4H-SiC, Va_C–P_Si center, 4H polytype, charge +2, spin 1/2, on the quasi-cubic site of C and the quasi-cubic site of Si, about C3v symmetry, nucleus: C with 4 Si at 1.85 to 1.90 Å, 4.87 Å from the atom with the most spin, mean of 3 alike by r2SCAN on HSE06 geometries (remark: in a test radical the isotropic part was over 25% off the all-electron value) => isotropic ¹³C hyperfine coupling constant 16.0 MHz, b(¹³C) (where A∥ = a + 2b) 2.99 MHz
C [Fd-3m], O on C's site, charge -1, spin 1/2, about Cs symmetry, nucleus: C with 3 C at 1.47 to 1.49 Å, with the most spin by PBEsol on HSE06 geometries => isotropic ¹³C hyperfine coupling constant 107 MHz, b(¹³C) (where A∥ = a + 2b) 46.3 MHz, Voronoi spin population of the atom 0.388 electrons